Calculated properties

Task: estimate the PBE+D3(BJ) result for a 2D sheet of Mo1 Se1 Te1 (space group P-3m1) (layer count 3).
Answer: electron effective mass 0.57 m_0

Q: What does DFT-LDA give for a sheet of SnZnSe2 (space group R3m) (2 layers)?
A: The electron effective mass is 0.40 m_0.

Task: estimate the PBE+D3(BJ) result for a sheet of As2Si3O9 (space group P63/m) (1 layer).
Answer: electron effective mass 5.93 m_0

Task: estimate the DFT-LDA result for Cs3OI (space group P63/mmc).
Answer: electron effective mass 0.28 m_0

Task: estimate the r2SCAN meta-GGA result for ZnCdGeSiO6 (space group R3).
Answer: electron effective mass 0.28 m_0

Task: estimate the PBE+D3 result for Sb2STe2 (space group R3m) (remark: doubtful).
Answer: electron effective mass 0.10 m_0

Q: What does PW91 give for Mg7CdS4Te2Se2 (space group Pm)?
A: The electron effective mass is 0.21 m_0.

Q: What does WC give for Al1 As2 Ga1 (space group Cm)?
A: The electron effective mass is 0.07 m_0.

Q: What does DFT (PBEsol) give for Al1 In1 N8 Sc2 Y4 (space group Pm) (remark: doubtful)?
A: The electron effective mass is 0.30 m_0.

Q: What does r2SCAN+D3(BJ) give for Ga4 S1 Se3 (space group Cm) (remark: doubtful)?
A: The electron effective mass is 0.39 m_0.

Q: What does PBE+D3(BJ) give for 3R-moly disulfide?
A: The electron effective mass is 0.61 m_0.
In experiments on MoS2 (P63/mmc), the electron mass is 0.85 m_e (approximate, electron-doped surface layer, density of order 1e13 cm-2, ARPES).

Task: estimate the r2SCAN meta-GGA result for Cd2 Se3 Te1 Zn2 (space group R3m).
Answer: electron effective mass 0.10 m_0

Q: What does PBE+D3(BJ) give for Cd6 Hg1 Se8 Zn1 (space group P1)?
A: The electron effective mass is 0.05 m_0.

Q: What does DFT (PBE) give for Ga1 In1 Li2 O4 (space group C2221)?
A: The electron effective mass is 0.38 m_0.

Q: What does rev-vdW-DF2 give for Al2 Ga2 In1 N6 Y1 (space group P1)?
A: The electron effective mass is 0.22 m_0.

Task: estimate the r2SCAN meta-GGA result for NaLiMg2F6 (space group Amm2).
Answer: electron effective mass 0.58 m_0

Task: estimate the DFT (PBE) result for spinel Y2CdSe4.
Answer: electron effective mass 0.15 m_0

Q: What does vdW-DF-cx give for Cd6 S3 Se2 Te1 (space group P31m)?
A: The electron effective mass is 0.08 m_0.

Q: What does optB88-vdW give for Cl8 Hf1 Zr1 (space group P2) (remark: doubtful)?
A: The electron effective mass is 4.66 m_0.

Q: What does DFT (PBEsol) give for Cd1 Mg8 O10 Zn1 (space group C2/m)?
A: The electron effective mass is 0.31 m_0.

Task: estimate the DFT-LDA result for lead zirconate titanate 50/50 (Pb2ZrTiO6) (space group Amm2).
Answer: electron effective mass 0.31 m_0

Task: estimate the DFT (PBEsol) result for Cs3 La1 Lu2 S6 (space group C2/m) (remark: doubtful).
Answer: electron effective mass 0.48 m_0

Q: What does r2SCAN+D3(BJ)-ATM give for a 2D sheet of zirconium trisulphide (ZrS3)?
A: The electron effective mass is 0.55 m_0.

Task: estimate the DFT (PBE) result for Ba3SrSc2Nb2O12 (space group P4mm) (remark: doubtful).
Answer: electron effective mass 0.45 m_0

Task: estimate the DFT-LDA result for Ge1 Li8 O8 Si1 (space group Amm2).
Answer: electron effective mass 0.69 m_0

Q: What does PBE+D3(BJ) give for Cd6 S1 Se2 Te3 (space group Cm)?
A: The electron effective mass is 0.06 m_0.

Task: estimate the DFT-LDA result for Ba4Sc2TaNbO12 (space group I4/mmm) (remark: doubtful).
Answer: electron effective mass 0.42 m_0

Task: estimate the DFT-LDA result for a 2D sheet of Mo1 S1 Se1 (space group Pm) (layer count 2) (remark: doubtful).
Answer: electron effective mass 0.63 m_0

Task: estimate the DFT-LDA result for a 2D sheet of 4H-cadmium diiodide (space group P63mc) (layer count 3).
Answer: electron effective mass 0.39 m_0

Task: estimate the r2SCAN+D3(BJ) result for Hf3Zr2S10 (space group C2/m) (remark: doubtful).
Answer: electron effective mass 0.68 m_0

Task: estimate the DFT (PBE) result for In1 N5 Sc4 (space group I4/m).
Answer: electron effective mass 0.56 m_0

Q: What does r2SCAN+rVV10 give for Cd4P6ICl (space group C2)?
A: The electron effective mass is 0.33 m_0.